Al(110) slab, initially bare, with H surface coverage of 6.7 atoms per square nanometre, removal of one surface atom as AlH(g), 0.90 nm² cell by r²SCAN+rVV10 (remark: not checked against measurements; a rebuilt layer, which a real surface needn't reach; an upper bound) → removal energy (at the easiest site found, with any ligands taken from the surface) 3.66 eV